Calculated properties

harmonic transition-state theory on RPBE//rev-vdW-DF2 gives the reaction Ru(CH2CHCHCH2)(PhEt)* → Ru(CH2CHCHCH2)* + PhEt* on Ru(10-15) (PhEt: ethylbenzene) (remark: the path may rise further; only an estimate, as no saddle converged) a 200 °C forward rate constant, log10(k/s⁻¹) of 11.1, a 300 °C forward rate constant, log10(k/s⁻¹) of 11.3, a 400 °C forward rate constant, log10(k/s⁻¹) of 11.4, a log10 of the backward rate constant in site⁻¹ s⁻¹ at 300 °C and unit coverages of -1.5 and a base-10 logarithm of the reactive sticking coefficient at 300 °C of 0.0.

harmonic transition-state theory on rev-vdW-DF2 predicts that the conversion of Al(CH3)* + H* to Al* + CH4* over the molybdenum (110) surface (remark: this method missed its lab check on barriers; only an estimate, as no saddle converged) has a log10 of the forward rate constant in s⁻¹ at 200 °C, per site at unit coverages of -2.2, a log10 of the forward rate constant in s⁻¹ at 300 °C, per site at unit coverages of 0.1, a log10 of the forward rate constant in s⁻¹ at 400 °C, per site at unit coverages of 1.7 and a log10 of the backward rate constant in site⁻¹ s⁻¹ at 300 °C and unit coverages of 5.1.